First-principles data

HfO2 [Pca21], La on Hf's site, charge +1, spin 1, about C1 symmetry, nucleus: O with 1 O at 2.08 Å and 4 Hf at 2.20 to 2.30 Å, 6.36 Å from the atom with the most spin by DFT-HSE06 (remark: a lower, rearranged state exists; the defect's images may have set the spin's place; the electron may be partly the host's own) → ¹⁷O principal hyperfine coupling constant (smallest in magnitude) -2.84 MHz, ¹⁷O A-tensor eigenvalue of intermediate magnitude -3.03 MHz, principal component of A(¹⁷O) with the largest absolute value -98.0 MHz, core-polarization contribution to the ¹⁷O isotropic hyperfine coupling constant 27.1 MHz